1. ZrGeSeTe<sub>3</sub> [Cmc2<sub>1</sub>, orthorhombic], free-standing 2D crystal, 2L: r2SCAN-L ionization energy 4.87 eV
2. hexagonal CsVCl3 [P63/mmc], (11-20) surface, 14.4 Å film: HSEsol (remark: not the ground state) ionization energy 4.63 eV
3. SrPb2Te3 [P-3m1], (10-10) surface, 11.9 Å film: r2SCAN ionization energy 4.90 eV
4. Na5Cl4Br [C2/m], (110) surface, 15.1 Å film: v2-sregTM ionization energy 6.50 eV
5. sodium peroxide(010) slab [Immm, orthorhombic], t<sub>film</sub> = 14.5 Å: r2SCAN+rVV10 ionization energy 4.04 eV
6. ScTe4 [P4/mcc], (101) surface, 9.7 Å film: r2SCAN ionization energy 5.21 eV
7. GeSi5 [R32], (0001) surface, 12.7 Å film, hydrogen-capped: TASK ionization energy 4.58 eV
8. ordered Sn<sub>0.8</sub>Ge<sub>0.2</sub>SSe, Se<sub>S</sub><sup>0</sup> (site 4 of 5) in a sheet, periodic cell with 30 atoms: N12 (remark: doubtful) ionization energy 6.12 eV
9. Y<sub>5</sub>SbBi<sub>4</sub>(100) slab [Immm, orthorhombic], t<sub>film</sub> = 4.4 Å: HSE06 ionization energy 4.52 eV
10. ordered In<sub>0.25</sub>Ga<sub>0.25</sub>Al<sub>0.5</sub>P<sub>0.5</sub>Sb<sub>0.5</sub>(010) slab [Cm, monoclinic], t<sub>film</sub> = 4.1 Å: HSE06@PBE ionization energy 5.66 eV
11. CdSn<sub>2</sub>O<sub>2</sub>Br<sub>2</sub>, N<sub>O</sub> in a sheet, 10% N-doped: r2SCAN ionization energy 6.00 eV
12. SrPO3F [P21/c], (001) surface, 3.4 Å film: HSE06 ionization energy 7.65 eV